Relaxed structures from a DFT study of these cases:
- MoCl5 adsorbed on a full inhibitor layer of acetylacetone (enol) (bound by Hacac + OH* → C5H7O2* + H2O; 3.3 per nm²) on amorphous HfO2 with 6.7 OH per nm²
- the reaction O-H* + MoCl5 → O-MoCl4* + HCl at a full inhibitor layer of acetylacetone (enol) (bound by Hacac + OH* → C5H7O2* + H2O; 3.3 per nm²) on amorphous HfO2 with 6.7 OH per nm²
- the reaction [C5H7O2]* + MoCl5 → Cl* + [C5H7O2]MoCl4* at a full inhibitor layer of acetylacetone (enol) (bound by Hacac + OH* → C5H7O2* + H2O; 3.3 per nm²) on amorphous HfO2 with 6.7 OH per nm²
- the reaction MoCl5 → MoCl4* + Cl* at a full inhibitor layer of acetylacetone (enol) (bound by Hacac + OH* → C5H7O2* + H2O; 3.3 per nm²) on amorphous HfO2 with 6.7 OH per nm²
- MoCl5 adsorbed on a full inhibitor layer of acetylacetone (enol) (bound by Hacac + OH* → C5H7O2* + H2O; 3.3 per nm²), less one molecule per cell, on amorphous HfO2 with 6.7 OH per nm²
- the reaction MoCl5 → MoCl4* + Cl* at a full inhibitor layer of acetylacetone (enol) (bound by Hacac + OH* → C5H7O2* + H2O; 3.3 per nm²), less one molecule per cell, on amorphous HfO2 with 6.7 OH per nm²
- the reaction O-H* + MoCl5 → O-MoCl4* + HCl at a full inhibitor layer of acetylacetone (enol) (bound by Hacac + OH* → C5H7O2* + H2O; 3.3 per nm²), less one molecule per cell, on amorphous HfO2 with 6.7 OH per nm²
- the reaction [C5H7O2]* + MoCl5 → Cl* + [C5H7O2]MoCl4* at a full inhibitor layer of acetylacetone (enol) (bound by Hacac + OH* → C5H7O2* + H2O; 3.3 per nm²), less one molecule per cell, on amorphous HfO2 with 6.7 OH per nm²

They can include metastable forms and reference structures, such as a clean host or a free molecule. Learned potentials proposed many of the starting structures, and made any amorphous part.

A slab (C15Cl5H32Hf28MoO66, net moment 1 μB), relaxed in r2SCAN+rVV10 with the first 49 atoms held:
147
Lattice="11.0452 0 0 -0.3012 10.8186 0 0 0 32.5" pbc="T T F"
H 3.936 6.808 6
O 4.147 7.473 6.655
H 0.503 1.544 7.021
H 2.618 3.776 7.005
O 1.034 0.885 7.479
O 1.971 3.436 7.627
H 6.892 8.544 7.691
O 1.544 9.102 7.869
O 9.528 8.735 8.066
Hf 3.057 7.979 8.209
H 4.377 10.627 8.22
O 2.018 6.307 8.3
O 4.565 9.685 8.312
O 6.901 8.257 8.61
Hf -0.088 9.996 8.559
O 10.165 4.413 8.75
Hf 2.333 1.742 8.914
O 4.261 1.958 8.916
Hf 1.026 4.792 8.981
H 6.879 6.044 8.958
O 9.872 0.572 9.287
O 6.962 5.309 9.578
O 7.571 2.533 9.751
Hf 8.725 8.243 9.782
O 1.72 0.124 9.932
Hf 5.617 9.168 10.042
O 1.548 3.061 10.13
Hf 8.717 4.309 10.109
O 3.958 7.954 10.117
Hf 5.618 2.347 10.356
O 9.403 6.454 10.389
O 10.53 9.066 10.431
O 5.564 0.263 10.567
Hf 8.797 1.012 10.78
O 7.66 9.826 10.836
O 0.983 5.385 10.872
O 5.046 4.194 10.951
O 6.887 7.56 10.973
O 9.74 2.813 11.216
Hf 6.206 5.764 11.69
O 1.466 8.172 11.661
Hf 0.733 10.249 11.7
Hf -0.152 6.857 11.828
Hf 0.517 3.438 11.92
O 7.726 4.499 11.956
O 4.279 2.079 12.061
O 6.846 1.814 12.203
Hf 3.387 7.977 12.179
O 5.192 9.052 12.168
O 10.023 0.202 12.236
O 1.005 1.48 12.364
O 4.181 6.154 12.377
O 10.293 5.04 12.591
O 2.791 10.205 12.601
Hf 5.138 0.319 12.689
Hf 4.06 3.937 12.825
O 9.416 8.13 12.77
Hf 7.357 8.667 12.76
O 2.064 4.084 13.144
O 6.799 6.861 13.482
O 6.679 10.456 13.487
Hf 7.422 3.195 13.598
O 5.8 4.372 13.599
O 0.439 9.923 13.725
O 0.397 6.863 13.906
Hf 10.766 1.079 14.021
O -0.034 3.153 14.183
O 8.848 1.766 14.276
O 2.996 8.111 14.262
O 3.843 2.764 14.602
Hf 10.258 5.142 14.579
O 4.408 0.162 14.656
O 8.297 4.757 14.744
Hf 10.124 8.609 14.718
Hf 2.237 10.105 14.742
O 7.937 8.741 14.823
O 6.52 1.915 15.04
Hf 7.861 0.174 15.134
O 1.529 1.229 15.09
Hf 1.931 3.334 15.067
H 5.028 6.293 15.076
O 3.218 5.245 15.311
Hf 7.493 6.657 15.447
Hf 1.869 6.839 15.39
O 9.595 10.533 15.392
O 9.554 6.852 15.609
O 0.786 4.984 15.839
O 0.961 8.647 15.841
O 5.472 6.343 15.941
Hf 4.826 1.672 16.051
O 6.186 10.814 16.633
H 6.462 3.929 16.801
O 3.155 0.091 16.863
O 3.047 3.079 16.91
O 5.532 3.648 16.855
H 6.026 9.952 17.035
Hf 4.126 5.103 17.104
H 0.489 0.342 17.209
O 7.688 5.282 17.164
O 7.445 7.96 17.21
O 2.797 6.83 17.273
H 0.677 9.586 17.735
H 2.673 2.915 17.787
C 2.466 0.275 17.947
H 2.654 7.4 18.033
C 0.748 10.643 17.993
O 5.078 1.504 18.237
C 8.25 5.436 18.296
C 8.136 7.876 18.277
H 9.236 9.671 18.433
H 9.235 3.57 18.538
O 5.182 6.156 18.685
C 8.607 6.677 18.818
O 3.088 4.497 18.922
H 7.56 9.832 18.928
H 0.606 0.023 18.967
C 8.427 9.17 18.977
C 2.982 0.889 19.088
H 7.577 3.596 19.119
C 8.501 4.18 19.074
C 4.303 1.365 19.216
H 9.123 6.711 19.766
Cl 0.799 7.51 19.814
C 4.928 6.446 19.899
H 5.832 8.361 19.924
H 2.352 0.897 19.966
H 8.739 9.028 20.011
H 8.865 4.379 20.081
C 3.035 4.906 20.133
H 0.999 4.446 20.508
C 4.835 1.75 20.563
H 5.02 2.829 20.572
H 6.82 7.088 20.617
C 5.799 7.469 20.553
H 5.798 1.26 20.718
C 3.897 5.862 20.651
H 2.129 3.204 21.023
C 1.97 4.285 20.982
H 4.158 1.486 21.373
Cl 2.938 9.357 21.409
H 5.442 7.736 21.544
H 3.769 6.177 21.677
Mo 0.841 8.44 21.86
H 1.954 4.687 21.993
Cl -0.033 10.511 21.987
Cl 9.777 7.52 22.305
Cl 1.677 7.368 23.647

A slab (C15H32Hf28O66), relaxed in r2SCAN+rVV10 with the first 49 atoms held:
141
Lattice="11.0452 0 0 -0.3012 10.8186 0 0 0 30" pbc="T T F"
H 3.936 6.808 6
O 4.147 7.473 6.655
H 0.503 1.544 7.021
H 2.618 3.776 7.005
O 1.034 0.885 7.479
O 1.971 3.436 7.627
H 6.892 8.544 7.691
O 1.544 9.102 7.87
O 9.528 8.735 8.066
Hf 3.057 7.979 8.209
H 4.377 10.627 8.22
O 2.018 6.307 8.3
O 4.565 9.685 8.312
O 6.901 8.257 8.61
Hf -0.088 9.996 8.559
O 10.165 4.413 8.75
Hf 2.333 1.742 8.914
O 4.261 1.958 8.916
Hf 1.026 4.792 8.981
H 6.879 6.044 8.958
O 9.872 0.572 9.287
O 6.962 5.309 9.578
O 7.571 2.533 9.751
Hf 8.725 8.243 9.782
O 1.72 0.124 9.932
Hf 5.617 9.168 10.042
O 1.548 3.061 10.13
Hf 8.717 4.309 10.109
O 3.958 7.954 10.117
Hf 5.618 2.347 10.356
O 9.403 6.454 10.389
O 10.53 9.066 10.431
O 5.564 0.263 10.567
Hf 8.797 1.012 10.78
O 7.66 9.826 10.836
O 0.983 5.385 10.872
O 5.046 4.194 10.951
O 6.887 7.56 10.973
O 9.74 2.813 11.216
Hf 6.206 5.764 11.69
O 1.466 8.172 11.661
Hf 0.733 10.249 11.7
Hf -0.152 6.857 11.828
Hf 0.517 3.438 11.92
O 7.726 4.499 11.956
O 4.279 2.079 12.061
O 6.846 1.814 12.203
Hf 3.387 7.977 12.179
O 5.192 9.052 12.168
O 9.976 0.181 12.26
O 1.014 1.497 12.36
O 4.185 6.155 12.38
O 10.288 5.044 12.597
O 2.796 10.202 12.607
Hf 5.132 0.315 12.682
Hf 7.366 8.683 12.747
Hf 4.056 3.937 12.82
O 9.416 8.115 12.773
O 2.067 4.1 13.157
O 6.807 6.869 13.478
O 6.666 10.457 13.494
Hf 7.423 3.198 13.587
O 5.798 4.371 13.599
O 0.441 9.923 13.721
O 0.396 6.863 13.906
Hf 10.762 1.083 13.984
O -0.037 3.157 14.185
O 8.847 1.781 14.278
O 3.003 8.111 14.261
O 3.846 2.77 14.614
Hf 10.257 5.141 14.58
O 4.41 0.169 14.665
Hf 10.123 8.621 14.709
Hf 2.232 10.118 14.739
O 8.289 4.768 14.761
O 7.94 8.748 14.82
H 5.049 6.309 15.047
Hf 7.871 0.186 15.124
O 1.53 1.221 15.101
O 6.525 1.928 15.054
Hf 1.923 3.324 15.062
O 3.221 5.253 15.304
Hf 7.503 6.676 15.428
Hf 1.863 6.846 15.368
O 9.599 10.539 15.396
O 9.556 6.862 15.613
O 0.787 4.982 15.841
O 0.965 8.652 15.835
O 5.479 6.353 15.92
Hf 4.83 1.675 16.041
O 6.219 10.812 16.647
H 6.471 3.93 16.784
O 3.166 0.062 16.885
O 3.047 3.104 16.929
O 5.542 3.664 16.868
H 6.068 9.921 16.987
Hf 4.133 5.118 17.065
H 0.512 0.127 17.238
O 7.703 5.333 17.204
O 7.437 7.996 17.215
O 2.775 6.831 17.262
H 2.669 2.926 17.8
H 0.769 9.437 17.873
C 2.496 0.206 17.981
H 2.641 7.418 18.008
C 0.797 10.513 18.055
O 5.077 1.513 18.237
C 8.173 7.945 18.25
H 9.17 9.804 18.19
C 8.292 5.504 18.313
H 9.356 3.684 18.547
O 5.167 6.264 18.627
C 8.653 6.76 18.815
O 3.107 4.584 18.945
C 8.508 9.268 18.878
H 7.61 9.879 18.979
H 0.343 10.756 19.014
C 3.013 0.828 19.12
H 7.695 3.631 19.119
C 8.593 4.253 19.086
C 4.306 1.372 19.217
H 5.502 8.776 19.418
C 4.713 6.831 19.665
H 9.225 6.813 19.731
H 9.007 9.165 19.84
H 2.394 0.828 20.006
C 2.837 5.283 19.974
H 8.945 4.455 20.097
H 0.768 4.903 20.2
C 5.49 8 20.188
C 3.545 6.428 20.337
H 6.527 7.699 20.346
C 4.828 1.837 20.549
H 5.048 2.905 20.479
H 5.77 1.327 20.76
C 1.679 4.803 20.797
H 1.805 3.738 21.007
H 5.07 8.405 21.106
H 3.247 6.965 21.227
H 4.127 1.659 21.363
H 1.564 5.355 21.728

A slab (C15Cl5H32Hf28MoO66, net moment 1 μB), relaxed in r2SCAN+rVV10 with the first 49 atoms held:
147
Lattice="11.0452 0 0 -0.3012 10.8186 0 0 0 32.5" pbc="T T F"
H 3.936 6.808 6
O 4.147 7.473 6.655
H 0.503 1.544 7.021
H 2.618 3.776 7.005
O 1.034 0.885 7.479
O 1.971 3.436 7.627
H 6.892 8.544 7.691
O 1.544 9.102 7.869
O 9.528 8.735 8.066
Hf 3.057 7.979 8.209
H 4.377 10.627 8.22
O 2.018 6.307 8.3
O 4.565 9.685 8.312
O 6.901 8.257 8.61
Hf -0.088 9.996 8.559
O 10.165 4.413 8.75
Hf 2.333 1.742 8.914
O 4.261 1.958 8.916
Hf 1.026 4.792 8.981
H 6.879 6.044 8.958
O 9.872 0.572 9.287
O 6.962 5.309 9.578
O 7.571 2.533 9.751
Hf 8.725 8.243 9.782
O 1.72 0.124 9.932
Hf 5.617 9.168 10.042
O 1.548 3.061 10.13
Hf 8.717 4.309 10.109
O 3.958 7.954 10.117
Hf 5.618 2.347 10.356
O 9.403 6.454 10.389
O 10.53 9.066 10.431
O 5.564 0.263 10.567
Hf 8.797 1.012 10.78
O 7.66 9.826 10.836
O 0.983 5.385 10.872
O 5.046 4.194 10.951
O 6.887 7.56 10.973
O 9.74 2.813 11.216
Hf 6.206 5.764 11.69
O 1.466 8.172 11.661
Hf 0.733 10.249 11.7
Hf -0.152 6.857 11.828
Hf 0.517 3.438 11.92
O 7.726 4.499 11.956
O 4.279 2.079 12.061
O 6.846 1.814 12.203
Hf 3.387 7.977 12.179
O 5.192 9.052 12.168
O 9.995 0.186 12.231
O 1.029 1.502 12.362
O 4.18 6.155 12.364
O 10.278 5.045 12.6
O 2.806 10.198 12.607
Hf 5.143 0.313 12.69
Hf 4.037 3.963 12.793
O 9.407 8.124 12.793
Hf 7.373 8.702 12.759
O 2.047 4.125 13.152
O 6.778 6.871 13.431
Hf 7.4 3.176 13.589
O 5.786 4.352 13.586
O 6.69 10.453 13.568
O 0.456 9.918 13.715
O 0.384 6.856 13.906
Hf 10.754 1.072 13.967
O -0.056 3.142 14.176
O 8.835 1.783 14.29
O 3.021 8.125 14.272
O 4.393 0.259 14.636
O 3.817 2.833 14.57
Hf 10.229 5.115 14.582
O 8.22 4.786 14.723
Hf 10.135 8.598 14.744
Hf 2.249 10.128 14.727
O 7.922 8.649 14.895
Hf 1.904 3.324 15.044
O 1.53 1.228 15.113
H 4.958 6.724 15.103
Hf 7.882 0.196 15.233
O 6.549 1.871 15.176
O 3.282 5.359 15.281
Hf 7.481 6.636 15.319
O 9.576 10.507 15.271
Hf 1.84 6.835 15.359
O 9.539 6.815 15.601
O 0.807 4.972 15.761
O 0.978 8.664 15.822
O 5.463 6.625 15.928
Hf 4.746 1.8 16.022
O 5.584 3.862 16.639
H 6.541 3.859 16.734
O 3.36 0.187 16.914
H 9.574 3.014 16.912
O 3.067 3.19 16.888
O 9.365 3.962 17.001
Hf 4.197 5.27 17.044
Cl 6.081 10.113 16.985
O 8.877 1.16 17.357
O 7.582 6.051 17.409
O 2.441 6.523 17.355
H 2.801 2.987 17.794
H 0.464 2.96 17.894
H 1.182 9.39 17.852
C 10.051 4.518 18.005
O 5.273 1.847 18.116
H 2.771 8.691 18.106
H 1.086 4.585 18.236
H 2.161 6.949 18.168
Cl 9.555 9.203 18.186
C 2.827 10.735 18.157
C 0.272 3.887 18.436
C 8.29 6.205 18.441
C 2.092 9.48 18.442
C 9.573 5.631 18.625
O 4.84 6.698 18.554
Mo 9.203 0.541 18.913
O 3.573 4.397 19.002
C 3.603 0.655 19.239
C 4.685 1.541 19.191
H 7.114 7.789 19.208
H 5.041 9.057 19.42
H 0.234 3.653 19.498
H 10.15 5.989 19.467
H 1.88 9.36 19.501
C 7.705 6.959 19.583
Cl 0.309 0.808 19.651
C 4.327 7.056 19.662
Cl 8.703 2.521 20.103
C 3.198 4.932 20.096
H 7.034 6.271 20.11
H 3.238 0.369 20.215
C 4.735 8.382 20.217
H 5.51 3.137 20.322
H 8.464 7.312 20.276
Cl 7.42 10.326 20.339
C 3.444 6.267 20.412
C 5.245 2.09 20.464
H 6.169 1.561 20.701
H 2.263 3.085 20.66
H 3.934 8.826 20.806
H 5.591 8.247 20.883
C 2.497 4.056 21.093
H 4.553 1.976 21.295
H 1.58 4.533 21.445
H 3.08 6.654 21.355
H 3.135 3.911 21.968

A slab (C15Cl5H32Hf28MoO66, net moment 1 μB), relaxed in r2SCAN+rVV10 with the first 49 atoms held:
147
Lattice="11.0452 0 0 -0.3012 10.8186 0 0 0 32.5" pbc="T T F"
H 3.936 6.808 6
O 4.147 7.473 6.655
H 0.503 1.544 7.021
H 2.618 3.776 7.005
O 1.034 0.885 7.479
O 1.971 3.436 7.627
H 6.892 8.544 7.691
O 1.544 9.102 7.869
O 9.528 8.735 8.066
Hf 3.057 7.979 8.209
H 4.377 10.627 8.22
O 2.018 6.307 8.3
O 4.565 9.685 8.312
O 6.901 8.257 8.61
Hf -0.088 9.996 8.559
O 10.165 4.413 8.75
Hf 2.333 1.742 8.914
O 4.261 1.958 8.916
Hf 1.026 4.792 8.981
H 6.879 6.044 8.958
O 9.872 0.572 9.287
O 6.962 5.309 9.578
O 7.571 2.533 9.751
Hf 8.725 8.243 9.782
O 1.72 0.124 9.932
Hf 5.617 9.168 10.042
O 1.548 3.061 10.13
Hf 8.717 4.309 10.109
O 3.958 7.954 10.117
Hf 5.618 2.347 10.356
O 9.403 6.454 10.389
O 10.53 9.066 10.431
O 5.564 0.263 10.567
Hf 8.797 1.012 10.78
O 7.66 9.826 10.836
O 0.983 5.385 10.872
O 5.046 4.194 10.951
O 6.887 7.56 10.973
O 9.74 2.813 11.216
Hf 6.206 5.764 11.69
O 1.466 8.172 11.661
Hf 0.733 10.249 11.7
Hf -0.152 6.857 11.828
Hf 0.517 3.438 11.92
O 7.726 4.499 11.956
O 4.279 2.079 12.061
O 6.846 1.814 12.203
Hf 3.387 7.977 12.179
O 5.192 9.052 12.168
O 9.98 0.185 12.252
O 1.008 1.501 12.353
O 4.17 6.136 12.361
O 10.304 5.037 12.609
O 2.798 10.216 12.576
Hf 5.132 0.301 12.657
Hf 7.374 8.729 12.742
Hf 4.014 3.928 12.803
O 9.403 8.105 12.788
O 2.051 4.057 13.219
O 6.766 6.914 13.434
O 6.676 10.487 13.532
Hf 7.451 3.173 13.59
O 5.782 4.354 13.567
O 0.451 9.916 13.708
O 0.415 6.869 13.932
Hf 10.793 1.091 13.993
O 8.849 1.778 14.248
O 2.965 8.131 14.207
O -0.02 3.146 14.253
O 4.409 0.177 14.608
Hf 10.274 5.132 14.599
O 3.871 2.802 14.668
O 8.26 4.813 14.693
Hf 10.149 8.603 14.716
Hf 2.221 10.126 14.727
H 5.568 5.149 14.824
O 7.917 8.741 14.862
O 1.605 1.204 15.082
Hf 7.899 0.202 15.181
O 6.562 2.014 15.179
Hf 1.957 3.369 15.188
Hf 7.502 6.668 15.299
O 9.611 10.515 15.32
O 3.205 5.239 15.371
Hf 1.907 6.855 15.449
O 9.527 6.848 15.629
O 5.744 5.649 15.69
O 0.802 5.022 15.798
O 0.958 8.672 15.841
H 4.36 7.81 15.868
Hf 4.829 1.591 16.004
O 6.063 10.638 16.504
O 3.838 7.501 16.619
H 5.748 9.744 16.677
O 3.371 0.072 16.875
O 3.548 3.361 17.104
Hf 4.256 5.489 17.089
O 6.995 7.34 17.226
Cl 9.125 4.026 17.323
O 0.835 2.683 17.419
O 2.063 6.235 17.623
H -0.064 7.785 17.835
Cl 8.996 0.968 17.904
H 3.356 3.059 18.006
H 10.46 6.124 18.008
H 1.935 8.684 17.955
H 0.851 10.054 17.95
O 5.395 1.656 18.111
O 6.055 4.836 18.07
C 2.92 10.496 18.103
H 8.833 8.97 18.172
C 7.414 7.414 18.44
C 1.75 9.651 18.415
Mo 10.563 2.603 18.457
C -0.028 6.922 18.502
C 1.386 6.504 18.683
H 7.256 9.503 18.697
C 8.006 8.721 18.842
C 5.21 0.829 19.054
C 6.726 5.119 19.103
C 3.829 10.76 19.113
O 4.116 5.903 19.203
C 7.334 6.366 19.344
H 10.544 7.161 19.452
H 1.611 9.534 19.485
H 7.252 3.161 19.625
H 7.167 1.038 19.892
C 1.962 6.471 19.95
H 8.357 8.739 19.872
Cl 0.246 1.054 20.122
C 6.858 4.044 20.125
C 3.319 6.243 20.137
H 3.66 10.253 20.054
C 6.152 0.825 20.221
Cl 10.569 4.129 20.186
H 7.806 6.504 20.307
H 1.971 2.2 20.488
Cl 3.036 2.976 20.51
H 5.856 3.784 20.475
H 5.823 10.682 20.732
H 1.343 6.711 20.802
H 5.854 1.593 20.937
H 7.496 4.317 20.963
H 4.773 7.113 21.411
C 3.94 6.41 21.49
H 4.359 5.454 21.813
H 3.228 6.758 22.236

A slab (C15Cl4H31Hf28MoO66, net moment 1 μB), relaxed in r2SCAN+rVV10 with the first 49 atoms held:
145
Lattice="11.0452 0 0 -0.3012 10.8186 0 0 0 32.5" pbc="T T F"
H 3.936 6.808 6
O 4.147 7.473 6.655
H 0.503 1.544 7.021
H 2.618 3.776 7.005
O 1.034 0.885 7.479
O 1.971 3.436 7.627
H 6.892 8.544 7.691
O 1.544 9.102 7.869
O 9.528 8.735 8.066
Hf 3.057 7.979 8.209
H 4.377 10.627 8.22
O 2.018 6.307 8.3
O 4.565 9.685 8.312
O 6.901 8.257 8.61
Hf -0.088 9.996 8.559
O 10.165 4.413 8.75
Hf 2.333 1.742 8.914
O 4.261 1.958 8.916
Hf 1.026 4.792 8.981
H 6.879 6.044 8.958
O 9.872 0.572 9.287
O 6.962 5.309 9.578
O 7.571 2.533 9.751
Hf 8.725 8.243 9.782
O 1.72 0.124 9.932
Hf 5.617 9.168 10.042
O 1.548 3.061 10.13
Hf 8.717 4.309 10.109
O 3.958 7.954 10.117
Hf 5.618 2.347 10.356
O 9.403 6.454 10.389
O 10.53 9.066 10.431
O 5.564 0.263 10.567
Hf 8.797 1.012 10.78
O 7.66 9.826 10.836
O 0.983 5.385 10.872
O 5.046 4.194 10.951
O 6.887 7.56 10.973
O 9.74 2.813 11.216
Hf 6.206 5.764 11.69
O 1.466 8.172 11.661
Hf 0.733 10.249 11.7
Hf -0.152 6.857 11.828
Hf 0.517 3.438 11.92
O 7.726 4.499 11.956
O 4.279 2.079 12.061
O 6.846 1.814 12.203
Hf 3.387 7.977 12.179
O 5.192 9.052 12.168
O 9.996 0.188 12.242
O 1.022 1.503 12.369
O 4.189 6.149 12.358
O 10.293 5.043 12.599
O 2.783 10.207 12.574
Hf 5.135 0.308 12.657
Hf 4.035 3.95 12.795
O 9.395 8.105 12.792
Hf 7.362 8.709 12.769
O 2.06 4.109 13.174
O 6.759 6.886 13.49
O 6.671 10.474 13.532
Hf 7.45 3.168 13.583
O 5.794 4.376 13.608
O 0.432 9.905 13.716
O 0.406 6.876 13.944
Hf 10.78 1.084 13.995
O 8.846 1.767 14.218
O -0.016 3.15 14.216
O 2.916 8.122 14.201
O 4.374 0.129 14.602
O 3.863 2.807 14.558
Hf 10.287 5.134 14.584
Hf 10.115 8.605 14.725
Hf 2.194 10.1 14.725
O 8.307 4.733 14.788
O 7.913 8.718 14.873
O 1.591 1.206 15.119
O 6.515 1.992 15.073
Hf 1.954 3.368 15.108
H 5.658 4.917 15.141
Hf 7.879 0.217 15.185
Hf 7.502 6.584 15.35
O 9.59 10.52 15.322
O 3.196 5.247 15.375
Hf 1.883 6.873 15.487
O 9.511 6.823 15.618
O 0.787 5.003 15.825
H 4.314 7.728 15.82
Hf 4.775 1.609 15.921
O 0.941 8.681 15.89
O 5.848 5.365 16.027
O 6.033 10.7 16.516
O 3.76 7.45 16.56
H 5.69 9.831 16.743
O 3.28 3.158 16.887
O 3.481 0.134 16.973
Hf 4.109 5.412 17.165
O 7.116 7.422 17.203
Cl 8.638 1.599 17.542
H 9.411 8.465 17.539
O 2.13 6.188 17.728
H 2.985 2.903 17.769
O 5.427 2.038 17.901
H 10.586 6.454 17.931
H 8.469 9.918 17.914
O 0.429 3.19 18.154
C 7.435 8.092 18.241
C 8.689 8.894 18.229
H 1.119 9.957 18.163
C 3.083 10.736 18.243
H 2.397 8.758 18.26
Cl 8.589 4.624 18.358
H 0.3 7.912 18.541
C 2.07 9.727 18.649
O 5.078 6.508 18.66
C 1.423 6.148 18.81
C 0.127 6.859 18.761
Mo 10.048 2.866 18.946
C 5.178 1.498 19.017
O 3.706 4.37 19.042
C 4.175 0.529 19.218
H 9.124 8.974 19.224
C 6.615 8.13 19.368
C 5.449 7.379 19.504
H 10.602 6.747 19.681
H 1.938 9.681 19.728
Cl 10.502 0.833 20.032
C 2.904 4.582 20.006
C 1.829 5.476 19.953
H 6.998 1.403 20.068
H 6.248 2.993 20.088
H 4.009 0.203 20.236
C 6.04 1.925 20.163
H 6.912 8.774 20.184
H 3.566 7.782 20.406
C 4.588 7.563 20.718
H 1.176 5.527 20.81
H 2.872 2.71 20.99
H 5.608 1.678 21.13
Cl 10.073 3.817 21.071
C 3.104 3.752 21.235
H 4.548 6.626 21.279
H 4.957 8.354 21.368
H 4.151 3.787 21.539
H 2.46 4.066 22.053

A slab (C15H32Hf28O66), relaxed in r2SCAN+rVV10 with the first 49 atoms held:
141
Lattice="11.0452 0 0 -0.3012 10.8186 0 0 0 30" pbc="T T F"
H 3.936 6.808 6
O 4.147 7.473 6.655
H 0.503 1.544 7.021
H 2.618 3.776 7.005
O 1.034 0.885 7.479
O 1.971 3.436 7.627
H 6.892 8.544 7.691
O 1.544 9.102 7.87
O 9.528 8.735 8.066
Hf 3.057 7.979 8.209
H 4.377 10.627 8.22
O 2.018 6.307 8.3
O 4.565 9.685 8.312
O 6.901 8.257 8.61
Hf -0.088 9.996 8.559
O 10.165 4.413 8.75
Hf 2.333 1.742 8.914
O 4.261 1.958 8.916
Hf 1.026 4.792 8.981
H 6.879 6.044 8.958
O 9.872 0.572 9.287
O 6.962 5.309 9.578
O 7.571 2.533 9.751
Hf 8.725 8.243 9.782
O 1.72 0.124 9.932
Hf 5.617 9.168 10.042
O 1.548 3.061 10.13
Hf 8.717 4.309 10.109
O 3.958 7.954 10.117
Hf 5.618 2.347 10.356
O 9.403 6.454 10.389
O 10.53 9.066 10.431
O 5.564 0.263 10.567
Hf 8.797 1.012 10.78
O 7.66 9.826 10.836
O 0.983 5.385 10.872
O 5.046 4.194 10.951
O 6.887 7.56 10.973
O 9.74 2.813 11.216
Hf 6.206 5.764 11.69
O 1.466 8.172 11.661
Hf 0.733 10.249 11.7
Hf -0.152 6.857 11.828
Hf 0.517 3.438 11.92
O 7.726 4.499 11.956
O 4.279 2.079 12.061
O 6.846 1.814 12.203
Hf 3.387 7.977 12.179
O 5.192 9.052 12.168
O 9.976 0.18 12.26
O 1.014 1.497 12.36
O 4.185 6.155 12.38
O 10.287 5.044 12.597
O 2.797 10.202 12.607
Hf 5.13 0.314 12.682
Hf 7.366 8.684 12.747
Hf 4.056 3.937 12.82
O 9.417 8.115 12.773
O 2.066 4.099 13.157
O 6.808 6.869 13.478
O 6.665 10.458 13.494
Hf 7.424 3.198 13.587
O 5.797 4.371 13.599
O 0.441 9.924 13.722
O 0.396 6.862 13.906
Hf 10.762 1.083 13.984
O -0.037 3.157 14.185
O 8.847 1.782 14.277
O 3.003 8.111 14.262
O 3.846 2.77 14.614
Hf 10.257 5.14 14.58
O 4.41 0.169 14.666
Hf 10.123 8.621 14.708
Hf 2.231 10.116 14.741
O 8.289 4.769 14.761
O 7.941 8.748 14.818
H 5.05 6.304 15.045
Hf 7.871 0.186 15.123
O 1.53 1.223 15.1
O 6.526 1.928 15.056
Hf 1.922 3.324 15.063
O 3.222 5.252 15.303
Hf 7.503 6.677 15.427
Hf 1.863 6.845 15.368
O 9.6 10.539 15.396
O 9.556 6.863 15.614
O 0.786 4.981 15.841
O 0.965 8.651 15.835
O 5.479 6.351 15.918
Hf 4.83 1.675 16.039
O 6.225 10.807 16.649
H 6.472 3.93 16.785
O 3.161 0.057 16.882
O 3.047 3.104 16.93
O 5.543 3.664 16.87
H 6.081 9.912 16.982
Hf 4.135 5.118 17.065
H 0.511 0.109 17.228
O 7.703 5.337 17.206
O 7.431 8.001 17.212
O 2.77 6.824 17.265
H 2.671 2.926 17.801
H 0.763 9.429 17.89
C 2.493 0.197 17.979
H 2.633 7.408 18.012
C 0.792 10.508 18.054
O 5.074 1.508 18.234
C 8.163 7.953 18.248
H 9.148 9.82 18.188
C 8.288 5.512 18.316
H 9.344 3.687 18.549
O 5.165 6.277 18.622
C 8.645 6.77 18.816
C 8.492 9.278 18.876
O 3.124 4.577 18.952
H 7.59 9.883 18.98
H 0.334 10.766 19.007
C 3.015 0.81 19.121
H 7.69 3.647 19.14
C 8.591 4.264 19.093
C 4.308 1.354 19.216
H 5.489 8.791 19.394
C 4.708 6.844 19.656
H 9.215 6.826 19.734
H 8.994 9.176 19.838
H 2.399 0.804 20.01
C 2.851 5.275 19.98
H 8.954 4.472 20.099
H 0.801 4.805 20.209
C 5.473 8.024 20.172
C 3.545 6.432 20.334
H 6.511 7.731 20.346
C 4.834 1.81 20.549
H 4.987 2.892 20.505
H 5.811 1.355 20.722
C 1.71 4.778 20.816
H 1.886 3.733 21.077
H 5.042 8.437 21.082
H 3.244 6.97 21.222
H 4.165 1.571 21.374
H 1.561 5.365 21.72
